Q: What does PBEsol give for Ce2N2S [P-3m1] (remark: doubtful)?
A: The average high-frequency dielectric constant is 12.60 and the zero-frequency electronic refractive index (directional average) is 3.549.

Task: estimate the mTASK result for BaZnOTe [#156].
Answer: hole effective mass (harmonic mean over directions) 0.342 m0

Task: estimate the HSEsol result for BaMnSO [#11].
Answer: magnetic moment per atom 0.0 Bohr magnetons per atom

Q: What does r2SCAN give for RbNaBe2P2 [#99]?
A: The formation enthalpy is -0.5 eV per atom.

Task: estimate the PBEsol result for WMoIrAl [#216].
Answer: single-crystal elastic constant C44 120.8 GPa, ν_VRH 0.313, longitudinal acoustic velocity (polycrystalline average) 5.506 km/s, speed of sound (shear waves, polycrystal) 2.871 km/s and elastic Debye temperature θ_D 390.6 K

Task: estimate the r²SCAN+rVV10 result for Mo2BC (molybdenum boron carbide) [#38].
Answer: atomic volume 10 Å³/atom

Task: estimate the r2SCAN result for Ba3CaTe4 [#65] (-1% equibiaxial strain in (001)).
Answer: cell parameter a 9.670 Å, lattice parameter b 13.67 Å, c-axis lattice parameter 4.919 Å, ρ 4.915 g/cm³, mean nearest-neighbor separation 3.368 Å and minimum first-shell distance around Ca 3.292 Å

Task: estimate the PBEsol result for Mg5CdZn2O8 [#123] (P = 5 GPa).
Answer: lowest optical-branch frequency at the BZ center (negative for an imaginary mode) 72.40 cm⁻¹